Computed values

compound  space group  case  method  remark  result
amorphous ternary oxide containing indium and zinc in a mole ratio of 1 to 2  -  Zn atom (bonded to 4 O; 3.92 Å from the defect) at an O vacancy holding two H (charge 0; as two H on metals; the missing O was bonded to 2 In and 1 Zn; nearest metals Zn at 1.8 Å, In at 1.9 Å, In at 2.4 Å, In at 3.1 Å and Zn at 3.6 Å)  LAK on r²SCAN geometries  such values missed their lab check; a learned potential made the glass  C_Q(⁶⁷Zn) 20.2 MHz
Ir(cyclo[C(CH$_{2}$CH$_{2}$)CHCHCHCH])/Ir(100)  -  -  rev-vdW-DF2  this method missed its lab check; an adsorbate's ring lies on the surface, and has nearly left its metal  E$_{form}$ (ref. Ir(s), CH$_{4}$(g), H$_{2}$(g)) 4.90 eV
GaSb  F-43m  in tension along [211], other stresses relaxed  DFT (r2SCAN)  -  Ga-Sb bond length (most elongated bond of this type) under a tensile strain of 22.5% 3.185 Å
Al$_{3}$Ti(110) surface reaction TiF$_{4}$* → TiF$_{3}$* + F* (Al-terminated slab, 17.1 at./nm² of preadsorbed Al)  -  slab cell with a surface area of 1.4 nm²  RPBE//rev-vdW-DF2  a structure isn't fully relaxed; DFT didn't follow the whole path; it binds differently on the clean surface  ΔΔE_TS (covered − clean, each vs. gas phase) 0.54 eV
the reaction Si2H6* → 2 SiH3* on Si-terminated PtSi(011) (axes b < a < c) precovered with 3.8 CH3 per nm²  -  1.58 nm² cell  r²SCAN+rVV10//rev-vdW-DF2  the same calculation in rev-vdW-DF2 missed its lab check on clean surfaces' barriers  reaction barrier measured from the adsorbed reactant 0.61 eV; activation barrier for the back reaction starting from separately adsorbed products 2.26 eV; TS energy vs. gas-phase reactant 0.15 eV; ΔΔE_TS (covered − clean, each vs. gas phase) 0.04 eV
polar orthorhombic (Pca21) HfO2 with Gd on 6.25% of the cation sites and compensating vacancies on 1.56% of the O sites  -  clamped to the polar phase's (001) plane at 0% biaxial strain, in its own lowest orientation, one quasi-random Hf30Gd2O63 cell  DFT-PBEsol  not checked against measurements  shortest axis of the pseudocubic unit cell 5.036 Å; intermediate axis length of the pseudocubic unit cell 5.075 Å; pseudocubic long-axis length 5.247 Å
gas-phase dissociative ionization e⁻ + Co(vtms)(CO)(NO) → Co(vtms)(NO) + CO⁺ + 2 e⁻  -  vtms: vinyltrimethylsilane  B2GP-PLYP-D3(BJ)//ωB97X-D3(BJ)  not checked against measurements  reaction threshold energy from thermochemistry at 0 K 15.74 eV
MgZn3Se4  P-43m  La on Mg's site, an ordered alloy  hybrid DFT (HSE06)  this method missed its lab check  maximum stable charge state 1 e; lowest stable net charge 0.00 e